Simulation summary

With r2SCAN+rVV10, we obtain for one NH3 molecule on free-standing monolayer h-BN with a triangular nine-atom hole (six B and three N) whose 9 rim atoms each carry one H (activated complex for permeation) (remark: within the noise) a harmonic wavenumber of the guest with the sheet held still (11th highest mode) of 95 cm-1. With HSE06, we obtain for a lithium substitutional on hafnium (Li(Hf)) in monoclinic HfO₂ (charge state -3) a distance from Li to O (the nearest O) of 1.92 Å, a distance from Li to O (the 2nd nearest O) of 2.00 Å, a distance from Li to O (the 3rd nearest O) of 2.13 Å, a distance from Li to O (the 4th nearest O) of 2.33 Å, a distance from Li to O (the 5th nearest O) of 2.44 Å and a distance from Li to O (the 6th nearest O) of 2.51 Å. Calculations on polar orthorhombic (Pca21) ZrO2 with Mg on 3.12% of the cation sites and compensating vacancies on 1.56% of the O sites ((001) film at +3% biaxial strain, one quasi-random Zr31MgO63 cell) with PBEsol (remark: not checked against measurements) yield a lattice constant a of 5.405 Å, a lattice constant b of 5.200 Å and a lattice constant c of 4.998 Å. Calculations on the splitting of a free CrOF molecule into neutral CrF and O fragments with PBE0-D3(BJ)//ωB97X-D3(BJ) (remark: not checked against measurements) yield a bond dissociation energy at 0 K of 4.80 eV. With ωB97M-V/SMD//B3LYP-D4, we obtain for the third transition state in the aqueous cleavage of the Si-Ge bond of SiH(GeH3)(SiH3)-GeH3 (a cluster model of SiGe) by F⁻ (3 further explicit waters, etchant at 1 mol/L, associative path; at this point: Si-O forms and H transfer) an intrinsic atomic orbital charge on the central Si of 0.77 e, an intrinsic atomic orbital charge on the leaving Ge of -0.11 e and a Si-O Wiberg bond order (forming bond) of 0.33. Calculations on the gas-phase dissociation LaCl3(OMe2) → LaCl2(OMe2) + Cl with PBE0-D3(BJ)//ωB97X-D3(BJ) (remark: not checked against measurements) yield a bond dissociation energy at 0 K of 5.48 eV. With r2SCAN, we obtain for a carbon substitutional on oxygen (C(O)) in β-Ga₂O₃ in C2/m (O site with 3 Ga ligands, mean bond length 1.87 Å, net spin moment 0 μB when the charge is 0 and 1 μB when it is -1) (remark: such values missed their lab check) a relaxation energy (charge 0, from the geometry of charge -1) of 1.41 eV. With PBEsol on HSE06 geometries, we obtain for an iridium substitutional on silicon (Ir(Si)) in alpha-quartz SiO₂ (charge -3, spin 1, about C1 symmetry, nucleus: Ir with 4 O at 1.91 to 2.18 Å and 1 Si at 2.23 Å, part of the defect and with the most spin) (remark: transition-metal guests' couplings missed their lab check; the ground state is unsure; the orbital term is left out, and may be large; the isotropic part lacks core polarization) an axial ¹⁹³Ir hyperfine coupling b (A∥ = a + 2b) of -14.0 MHz.